Computed values

Task: estimate the DFT-r2SCAN result for an ordered alloy with Cr on 1 of 16 Ru sites in Ru in P63/mmc (neutral Ru15Cr cell of symmetry P-6m2) (remark: good to about 1 Å³).
Answer: solute-induced change in volume ΔV per atom of chromium, referenced to the pure matrix -0.7 Å^3